Simulation summary

Q: What does DFT (PBEsol) give for a (100)-oriented Cs2RhF4Cl2 surface in I4/mmm (3.5 Å film)?
A: The ionization potential is 5.9 eV.

Task: estimate the BEEF-vdW result for Ta2MnCuPt12 in I4/mmm.
Answer: theoretical band gap 0.0 eV